Calculated properties

formula	space group	case	functional	remark	result
Sc$_5$Sn$_3$	P6$_3$/mcm, hexagonal	neutral Sc monovacancy (V$_{\mathrm{Sc}}$) (15-fold site), 32-atom cell, Sn-rich growth conditions	OFR2	doubtful: it includes the strain energy of another functional's geometry	E$_f$ 1.67 eV
InGaS2	Cm	-	rev-vdW-DF2	doubtful: it relaxed to a cell whose proportions differ from the given one's by over 8%	effective mass of electrons 0.28 m₀
M-type LuO$_4$Ta	C2/c, monoclinic	Ir at the Lu position (Ir$_{\mathrm{Lu}}$), sublattice concentration 1/4	HSE06	-	calculated largest eigenvalue gap in the neighborhood of the Fermi level 3.371 eV; calculated energy of the lowest unoccupied state relative to the highest occupied state 3.371 eV
Al$_2$La$_3$Mg	P-3m1, trigonal	Zr at the La position (Zr$_{\mathrm{La}}$) (next to 4 Al and 4 Mg), sublattice concentration 1/18	rev-vdW-DF2	-	density of states within about 0.4 eV of the Fermi energy 0.731 states/eV per atom